Calculated properties

| Formula | Space group | System | Functional | Remark | Result | experimental value |
|---|---|---|---|---|---|---|
| AsB₂In₂P₃ | No. 156 | - | rev-vdW-DF2 | - | theoretical band gap 0.00 eV | - |
| ScBrCl2 | P1 | - | r²SCAN | doubtful: it includes the strain energy of another functional's geometry | energy of mixing from ScBr3 and ScCl3 in the R-3 structure 2.278 meV/atom | - |
| silicon monotelluride | No. 36 | under biaxial strain of -1% in the (010) plane | LDA (VWN) | - | theoretical band gap 0.25 eV | unstrained SiTe (amorphous): optical gap = 1.24 eV (mobility edge to mobility edge transition, pump-probe reflectivity) |
| Co₂GaLiO₄ | No. 121 | - | BLYP | not the ground state | largest spin moment on one atom 2.534 μB | - |
| Co₂MnSc₂Sn | No. 164 | - | GGA-PBEsol | - | lowest optical phonon at the zone centre (negative if imaginary) 123.5 cm⁻¹ | - |
| KNaZn3O4 | Cm | - | MACE-MPA-0 (machine-learned potential) | without LO-TO splitting | highest zone-center phonon frequency 575 cm-1 | - |
| Zr3S2Se4 | P-3m1 | +1% biaxial strain in the (0001) plane | rVV10 | - | volume 25.5 Å³/atom | - |
| S₂Si₃TeY₆ | No. 12 | - | rSCAN | doubtful: it includes the strain energy of another functional's geometry | formation energy -1.48 eV/atom | - |
| Zn4InGaO7 | P63/mmc | -1.2% biaxial strain in the (0001) plane | GGA-PBEsol | doubtful | static dielectric constant 11.0 | - |
| Al₇As₂P₂Sb₃ | No. 119 | - | PET-MAD-S 1.6 (machine-learned potential) | without LO-TO splitting | highest zone-center phonon frequency 418 cm-1 | - |
| AgCNO | No. 63 | under biaxial strain of -2% in the (100) plane | MACE-MPA-0+D3(BJ) (machine-learned potential) | without LO-TO splitting | highest zone-center phonon frequency 2059 cm-1 | - |
| SrPbNb2O8 | C2/m | - | HSE06 | - | density 4.877 g/cm³; mean distance to the nearest neighbour 1.905 Å; lattice constant a 9.159 Å; lattice constant b 6.085 Å; lattice constant c 7.437 Å; β of the conventional cell 89.48 ° | - |
| As₂B₄InPSb₂ | No. 1 | - | RS-DDH+SOC | - | theoretical band gap 1.17 eV | - |
| AgNiP | No. 129 | with the lattice vectors of MgNiP | HSE06 | - | density of states within about 0.2 eV of the Fermi level 0.505 states/eV per atom | - |
| AcLuNa₂Se₄ | No. 10 | - | GGA-PBEsol | - | theoretical smallest direct gap 1.942 eV | - |
| chalcopyrite copper gallium selenide | - | under biaxial strain of +0.75% in the (110) plane | PET-OMat-S+D3(BJ) (machine-learned potential) | - | energy relative to the unstrained cell 0.956 meV/atom; mean in-plane stress, positive in tension 0.919 GPa | - |
| Ba₂CuLiSb₂ | No. 187 | - | PET-MAD-S 1.6+D3(BJ) (machine-learned potential) | - | lowest optical phonon at the zone centre (negative if imaginary) 71.46 cm⁻¹; mean lattice thermal conductivity at 300 K 2.270 W/(m K); lattice thermal conductivity across the c axis at 300 K 2.260 W/(m K); lattice thermal conductivity along the c axis at 300 K 2.289 W/(m K); mean lattice thermal conductivity at 300 K with a single isotope of each element 2.308 W/(m K) | - |
| GeHf₃O₈ | No. 71 | - | GGA-PBEsol | - | lowest optical phonon at the zone centre (negative if imaginary) 46.87 cm⁻¹; mean electronic relative permittivity 4.829; long-wavelength refractive index (mean over directions) 2.197 | - |
| hcp Ru | P63/mmc | +2% uniaxial strain along [1-100] | rev-vdW-DF2 | - | density of states within about 0.2 eV of the Fermi level 0.830 states/eV per atom; mean Fermi velocity 6.364 10⁵ m/s; energy relative to the unstrained cell 8.311 meV/atom; uniaxial stress, positive in tension 9.395 GPa | - |
| ScZn5 | F-43m | - | r²SCAN | - | formation energy -0.13 eV/atom | - |
| PtRhCuAl3 | I4/mmm | - | PET-OMAD-S (machine-learned potential) | doubtful: it relaxed to a cell whose proportions differ from the given one's by over 8% | transverse speed of sound in a polycrystal 2.253 km/s; elastic Debye temperature 318.2 K | - |
| Sn4PbGeS2Te4 | Cm | - | PET-OMat-S (machine-learned potential) | - | shear modulus (Hill average) 14.64 GPa; Young's modulus (Hill average) 37.12 GPa; highest zone-centre vibration of the computed cell 225.7 cm⁻¹; Poisson's ratio (Hill average) 0.268; longitudinal speed of sound in a polycrystal 2.766 km/s; transverse speed of sound in a polycrystal 1.557 km/s | - |
| BePbTe₄Zn₂ | No. 111 | - | PET-OMat-S (machine-learned potential) | - | volume 32.0 Å³/atom | - |
| In5SnBi2SbTe | P1 | - | GGA-PBEsol | - | bulk modulus 37 GPa | - |